Computed values

| compound | space group | theory | magnetic moment [μ_B/atom] |
|---|---|---|---|
| potassium copper oxide K3Cu2O5 | Cmmm | r2SCAN+U | 0.00 |
| scandium zirconium sulfide Sc7Zr3S12 | P-3 | r2SCAN+rVV10 | 0.00 |